Calculated properties

revM06 gives copper(I) cyanide (R3m) (using the AgCN cell parameters) a calculated band gap of 6.55 eV.